First-principles data

formula & case & functional & remark & result \\
\hline
cleavage of the Si–C bond in SiF$_3$-CH$_3$, a molecular model of low-k organosilicate glass, by the OH⁻ ion in water & 1 M etchant, 4 more waters treated explicitly, associative channel & r2SCAN-D4/SMD//B3LYP-D4 & this method missed its lab check & Gibbs free energy barrier at 25 °C (largest rise from the reactants or any preceding minimum) 124.1 kJ/mol; log10 k (Eyring, per bond, k in s⁻¹, 25 °C, 1 M etchant) -8.9 \\
reaction in which OH⁻, accompanied by N(CH$_3$)$_4$⁺, splits the Si–N bond of the silicon nitride model fragment Si(NHSiH$_3$)$_2$(OH)-NHSiH$_3$ in an aqueous medium & associative alternative to the most favorable pathway found, 1 M etchant as a preformed complex, 3 added explicit waters & ωB97M-V/SMD//B3LYP-D4 & this method missed its lab check; ωB97M-V's Si-N barriers are far below those from measured etch rates & Gibbs free energy barrier at 25 °C (largest rise from the reactants or any preceding minimum) 62.0 kJ/mol \\
reaction SiF$_3$-OSi(OH)$_3$ + HF + H$_3$PO$_4$ (aq, Si-O cleavage, SiO$_2$ cluster model) & associative mechanism, 3 additional explicit waters, preformed etchant complex at 1 mol/L & r2SCAN-D4/SMD//B3LYP-D4 & this method missed its lab check & Gibbs free energy barrier at 25 °C (largest rise from the reactants or any preceding minimum) 28.3 kJ/mol; log10(k$_{Eyring}$/s⁻¹) per bond at 25 °C with 1 mol/L pre-associated etchant 7.8 \\
HF attack on a Ga(OH)$_2$(H$_2$O)-NH$_2$ cluster representing GaN with Ga–N bond rupture in aqueous medium & with 3 extra explicit water molecules and 1 M etchant, route where the new group first attaches to the metal & r2SCAN-D4/SMD//B3LYP-D4 & this method missed its lab check; the metal has fewer neighbors than in many solids, so may react far more easily than its film; the metal may hold too few waters; ωB97M-V's barriers on metals are below measured ones & Gibbs free energy barrier at 25 °C (largest rise from the reactants or any preceding minimum) 38.3 kJ/mol; log10 k (Eyring, per bond, k in s⁻¹, 25 °C, 1 M etchant) 6.1 \\
aqueous cleavage of the Si-O bond of Si(SiH3)3-OH (a cluster model of silicon) by HF2⁻ & 1 M etchant, 3 more waters treated explicitly, associative channel & r2SCAN-D4/SMD//B3LYP-D4 & this method missed its lab check & Gibbs free energy barrier at 25 °C (largest rise from the reactants or any preceding minimum) 49.7 kJ/mol; log10 k (Eyring, per bond, k in s⁻¹, 25 °C, 1 M etchant) 4.1 \\
Si–Si bond oxidation in Si(SiH$_3$)$_2$(OH)-SiH$_3$ (Si cluster model) by aqueous HO$_2$⁻ & stepwise oxidative pathway, 1 M etchant, 3 added explicit waters & ωB97M-V/C-PCM//B3LYP-D4 & this method missed its lab check & Gibbs free energy barrier at 25 °C (largest rise from the reactants or any preceding minimum) 30.5 kJ/mol; log10 k (Eyring, per bond, k in s⁻¹, 25 °C, 1 M etchant) 7.4 \\
aqueous cleavage of the Ti-N bond of Ti(OH)3-NHTi(OH)3 (a cluster model of the oxidised surface of a nitride of Ti) by two HF & microsolvated by 3 additional H2O, c(preassociated etchant) = 1 mol/L, entering ligand first adds to the metal center & ωB97M-V/SMD//B3LYP-D4 & this method missed its lab check; rough, as its top isn't a saddle; the metal has fewer neighbors than in many solids, so may react far more easily than its film; the metal may hold too few waters; ωB97M-V's barriers on metals are below measured ones; forms with a further bridge, which can be much lower, were left out & Gibbs free energy barrier at 25 °C (largest rise from the reactants or any preceding minimum) 41.3 kJ/mol; log10(k$_{Eyring}$/s⁻¹) per bond at 25 °C with 1 mol/L pre-associated etchant 5.6 \\
silicon nitride wet-etch step in which aqueous H$_3$O⁺ breaks the Si-N bond of the model cluster Si(OH)$_3$-NHSiH$_3$ by acid hydrolysis & 3 additional explicit waters, etchant concentration 1 mol/L, associative mechanism, alternative to the lowest-energy path located & r2SCAN-D4/SMD//B3LYP-D4 & this method missed its lab check; ωB97M-V's Si-N barriers are far below those from measured etch rates & Gibbs free energy barrier at 25 °C (largest rise from the reactants or any preceding minimum) 38.5 kJ/mol \\
aqueous-phase attack of the HF$_2$⁻ ion that cleaves the Si–N bond of Si(NH$_2$)$_3$-NH$_2$ (a cluster representing silicon nitride) & 1 M etchant, 3 more waters treated explicitly, associative channel & LC-ωPBE-D3(BJ)/SMD//B3LYP-D4 & this method missed its lab check; ωB97M-V's Si-N barriers are far below those from measured etch rates & Gibbs free energy barrier at 25 °C (largest rise from the reactants or any preceding minimum) 33.1 kJ/mol; log10 k (Eyring, per bond, k in s⁻¹, 25 °C, 1 M etchant) 7.0 \\
the aqueous cleavage of the Si-N bond of Si(NH2)2F-NHSiH3 (a cluster model of silicon nitride) by water & 3 further explicit waters, in pure water, an alternative to the lowest path found, associative path & LC-ωPBE-D3(BJ)/SMD//B3LYP-D4 & this method missed its lab check; the vibrations don't confirm a saddle; ωB97M-V's Si-N barriers are far below those from measured etch rates & Gibbs free energy barrier at 25 °C (largest rise from the reactants or any preceding minimum) 58.6 kJ/mol \\
the aqueous cleavage of the Ge-N bond of Ge(OH)3-NHGe(OH)3 (a cluster model of the oxidised surface of a nitride of Ge) by HF & 3 further explicit waters, etchant at 1 mol/L, associative path & LC-ωPBE-D3(BJ)/SMD//B3LYP-D4 & this method missed its lab check & Gibbs free energy barrier at 25 °C (largest rise from the reactants or any preceding minimum) 29.6 kJ/mol; log10 k (Eyring, per bond, k in s⁻¹, 25 °C, 1 M etchant) 7.6 \\
aqueous reaction in which water, with the aid of HF, breaks the Si-F bond on post-halogen-etch silicon (modeled as the cluster Si(SiH$_3$)$_3$-F) & microsolvated by 3 extra waters, 1 mol/L etchant, direct reaction without forming an adduct, not the most favorable path found & r2SCAN-D4/SMD//B3LYP-D4 & this method missed its lab check & Gibbs free energy barrier at 25 °C (largest rise from the reactants or any preceding minimum) 70.9 kJ/mol \\
H$_2$SO$_4$ attack on a Si(OSiH$_3$)$_3$-OH cluster representing SiO$_2$ with Si–O bond rupture in aqueous medium & associative mechanism, 3 additional explicit waters, preformed etchant complex at 1 mol/L & r2SCAN-D4/SMD//B3LYP-D4 & this method missed its lab check & Gibbs free energy barrier at 25 °C (largest rise from the reactants or any preceding minimum) 77.5 kJ/mol; log10(k$_{Eyring}$/s⁻¹) per bond at 25 °C with 1 mol/L pre-associated etchant -0.8 \\
scission of the Si–Si bond in the Si native oxide model cluster SiH(OSiH$_3$)(SiH$_3$)-SiH$_3$ by aqueous HF$_2$⁻ & 1 M etchant, 3 more waters treated explicitly, associative channel & r2SCAN-D4/SMD//B3LYP-D4 & this method missed its lab check; rough, as its top isn't a saddle & Gibbs free energy barrier at 25 °C (largest rise from the reactants or any preceding minimum) 80.8 kJ/mol; log10 k (Eyring, per bond, k in s⁻¹, 25 °C, 1 M etchant) -1.4 \\
H$_3$O⁺-mediated In–O bond hydrolysis in In(OH)$_2$(H$_2$O)–OIn(OH)$_2$(H$_2$O) (In$_2$O$_3$ cluster model) in aqueous solution & hydrolysis in 1 M etchant with 3 extra explicit solvent waters & LC-ωPBE-D3(BJ)/SMD//B3LYP-D4 & this method missed its lab check; the metal has fewer neighbors than in many solids, so may react far more easily than its film; the metal may hold too few waters; ωB97M-V's barriers on metals are below measured ones; forms with a further bridge, which can be much lower, were left out & Gibbs free energy barrier at 25 °C (largest rise from the reactants or any preceding minimum) 48.6 kJ/mol; log10 k (Eyring, per bond, k in s⁻¹, 25 °C, 1 M etchant) 4.3 \\
aqueous Si–N cleavage of the Si(NH$_2$)$_3$-NHSiF$_3$ cluster model of SiN_x with water as the reactant and H$_3$PO$_4$ as the promoter & 3 additional explicit waters, etchant concentration 1 mol/L, associative mechanism, alternative to the lowest-energy path located & ωB97M-V/C-PCM//B3LYP-D4 & this method missed its lab check; ωB97M-V's Si-N barriers are far below those from measured etch rates & Gibbs free energy barrier at 25 °C (largest rise from the reactants or any preceding minimum) 128.4 kJ/mol \\
aqueous Si–Sn oxidation reaction between H$_2$O$_2$ and the SiH$_3$–SnH$_3$ molecular cluster model of SiGeSn & stepwise oxidative pathway, 1 M etchant, 3 added explicit waters & ωB97M-V/SMD//B3LYP-D4 & this method missed its lab check & Gibbs free energy barrier at 25 °C (largest rise from the reactants or any preceding minimum) 120.3 kJ/mol; log10 k (Eyring, per bond, k in s⁻¹, 25 °C, 1 M etchant) -8.3; Eyring log(k$_2$/M⁻¹ s⁻¹) per bond at 25 °C and infinite dilution -8.3 \\
HF attack on a Si(GeH$_3$)$_3$-GeH$_3$ cluster representing SiGe with Si–Ge bond rupture in aqueous medium & 1 M etchant, 3 more waters treated explicitly, associative channel & ωB97M-V/C-PCM//B3LYP-D4 & this method missed its lab check; rough, as its top isn't a saddle; ωB97M-V's barriers for Ge and SiGe are far above those from measured etch rates & Gibbs free energy barrier at 25 °C (largest rise from the reactants or any preceding minimum) 143.8 kJ/mol; log10 k (Eyring, per bond, k in s⁻¹, 25 °C, 1 M etchant) -12.4 \\
splitting of the silicon–hydrogen bond of SiH(GeH$_3$)$_2$–H (a cluster mimicking SiGe) by HF dissolved in water & microsolvated by 3 extra waters, 1 mol/L etchant, direct reaction without forming an adduct, not the most favorable path found & r2SCAN-D4/SMD//B3LYP-D4 & this method missed its lab check & Gibbs free energy barrier at 25 °C (largest rise from the reactants or any preceding minimum) 79.9 kJ/mol \\
hydrolytic Si–F scission in Si(OH)$_2$F-F by H$_3$O⁺ under acidic aqueous conditions & 3 additional explicit waters, etchant concentration 1 mol/L, associative mechanism, alternative to the lowest-energy path located & DLPNO-CCSD(T)/CBS//B3LYP-D4 plus ωB97M-V/SMD solvation & this method missed its lab check; probably too high, as the hydronium must stay beside the bond & Gibbs free energy barrier at 25 °C (largest rise from the reactants or any preceding minimum) 102.9 kJ/mol \\
aqueous cleavage of the Si-Si bond of Si(AsH2)(SiH3)(OH)-SiH3 (a cluster model of silicon with arsenic) by HF & 3 additional explicit waters, etchant concentration 1 mol/L, associative mechanism, alternative to the lowest-energy path located & ωB97M-V/SMD//B3LYP-D4 & this method missed its lab check & Gibbs free energy barrier at 25 °C (largest rise from the reactants or any preceding minimum) 96.8 kJ/mol \\
the aqueous cleavage of the Ta-O bond of TaO(OH)2-OTaO(OH)2 (a cluster model of Ta2O5) by acid hydrolysis with H3O⁺ & 4 further explicit waters, etchant at 1 mol/L, hydrolysis & r2SCAN-D4/SMD//B3LYP-D4 & this method missed its lab check; the metal has fewer neighbors than in many solids, so may react far more easily than its film; the metal may hold too few waters; ωB97M-V's barriers on metals are below measured ones; forms with a further bridge, which can be much lower, were left out & Gibbs free energy barrier at 25 °C (largest rise from the reactants or any preceding minimum) 65.1 kJ/mol; log10 k (Eyring, per bond, k in s⁻¹, 25 °C, 1 M etchant) 1.4 \\
aqueous-phase attack of the HF$_2$⁻ ion that cleaves the Si–N bond of Si(NH$_2$)F$_2$-N(SiH$_3$)$_2$ (a cluster representing silicon nitride) & 1 M etchant, 3 more waters treated explicitly, associative channel & ωB97M-V/C-PCM//B3LYP-D4 & this method missed its lab check; probably overstates the barrier, as another protonated group would leave first; ωB97M-V's Si-N barriers are far below those from measured etch rates & free energy of activation ΔG$_{act}$ (25 °C, max. rise from reactants or any prior minimum, even off-path) 67.7 kJ/mol; log10 k (Eyring, per bond, k in s⁻¹, 25 °C, 1 M etchant) 0.9 \\
HCl attack on a GeCl$_3$-OGeH$_3$ cluster representing GeO$_2$ with Ge–O bond rupture in aqueous medium & associative alternative to the most favorable pathway found, 1 M etchant as a preformed complex, 3 added explicit waters & ωB97M-V/C-PCM//B3LYP-D4 & this method missed its lab check & Gibbs free energy barrier at 25 °C (largest rise from the reactants or any preceding minimum) 52.1 kJ/mol \\